Calculated properties

According to scalar-relativistic CCSD(T), the isolated neutral Rh–Os diatomic system (lowest electronic state found, spin-unrestricted) (remark: less sure, as one determinant describes the pair poorly; unlike r2SCAN's) has an excess of α over β electrons at an interatomic distance of 1 Å of 1. According to transition-state theory on r2SCAN+rVV10, the reaction O-[C5H15N2Si]* + Hf(NMe2)4 → O-Hf(NMe2)3* + [C5H15N2Si]NMe2 (Hf(NMe2)4 = tetrakis(dimethylamido)hafnium) at a full inhibitor layer of tris(dimethylamino)(methyl)silane (bound by SiMe(NMe2)3 + H* → SiC5H15N2* + C2H7N; 1.4 per nm²), less one molecule per cell, on OH-terminated amorphous SiO2 (4.1 OH nm⁻²) (1.45 nm² cell, gas at 10 Pa) (remark: not checked against measurements; one patch of a glass that a learned potential made; the slab has a lower form; with estimated vibrations) has a log10 of the attempt frequency for reaction from the adsorbed state in s⁻¹ at 250 °C of 9.9 and a log10 k_fwd (k_fwd in s⁻¹, adsorbed reactant) at 250 °C of -7.3. At the r2SCAN molecular dynamics level, one impact of a neutral 25 eV Ar atom on bare W(110) (incident along the normal, on a line that passes 1.57 Å from W at the top and 1.69 Å from W at the top, slab at 0 K, depths below the host's highest atom, negative above it) (remark: one trajectory, not a mean) shows an E_kin of the slab at 1.2 fs of 0.00 eV, an E_kin of the slab at 7.1 fs of 0.00 eV, an E_kin of the slab at 13 fs of 0.00 eV, an E_kin of the slab at 19.1 fs of 0.01 eV, an E_kin of the slab at 25.4 fs of 0.05 eV and an E_kin of the slab at 33 fs of 0.95 eV. At the r2SCAN level, the Al vacancy neighboring a C atom occupying a N lattice site in wurtzite AlN [P6_3mc] (charge -2) (remark: such values missed their lab check) shows an initial-state N 1s core-level shift (CLS) in binding energy vs. pristine bulk, mean over 3 atoms 2.6 Å from the defect centre of -2.18 eV, an initial-state N 1s core-level shift (CLS) in binding energy vs. pristine bulk, mean over 3 atoms 3.8 Å from the defect centre of -0.56 eV and an initial-state N 1s core-level binding energy shift relative to the pristine crystal for an atom 4.1 Å from the defect center of -0.98 eV.